{"compound": "α-cristobalite SiO₂(101) at a surface fluorine density of 4.9 nm⁻²", "system": "ligand transfer F* + BF2Cl → Cl* + BF3, which hands Cl to a top Si atom (originally bonded to 3 O and 1 F), 1.63 nm² cell", "method": "transition-state theory on RPBE//r²SCAN+rVV10", "remark": "r2SCAN+rVV10 missed its lab check on barriers", "log10 of the rate per vacant site in s⁻¹ for barrier crossing from the gas phase, 1 Torr and 150 °C": -18.7, "log10 of the rate per vacant site in s⁻¹ for barrier crossing from the gas phase, 1 Torr and 250 °C": -15.0, "log10 of the rate per vacant site in s⁻¹ for barrier crossing from the gas phase, 1 Torr and 350 °C": -12.4}
{"compound": "(111)-oriented germanium in which every top surface atom carries one H atom", "system": "etch step Cl2(g) → Cl (on a further Ge) + Cl (on a further Ge), with the surface's Ge-Ge and Ge-Ge parted, and Ge-H formed (the first reaction of Cl2 near the Ge-Ge back bond of (*Ge)2GeCl2; once the site has reacted with 1 HCl), 1.25 nm² cell", "method": "transition-state theory on r²SCAN+rVV10", "remark": "this method missed its lab check on barriers; a lower path may exist; another bond may react more easily", "base-10 logarithm of the reaction rate in s⁻¹ per unoccupied site, starting from the gaseous reactant at 1 Torr and 25 °C": -2.1, "base-10 logarithm of the reaction rate in s⁻¹ per unoccupied site, starting from the gaseous reactant at 1 Torr and 250 °C": 0.2, "base-10 logarithm of the reaction rate in s⁻¹ per unoccupied site, starting from the gaseous reactant at 1 Torr and 600 °C": 1.5, "log10(k/s⁻¹) for barrier crossing from the adsorbed state at 25 °C": 3.0, "log10(k/s⁻¹) for barrier crossing from the adsorbed state at 250 °C": 7.2, "log10(k/s⁻¹) for barrier crossing from the adsorbed state at 600 °C": 9.4}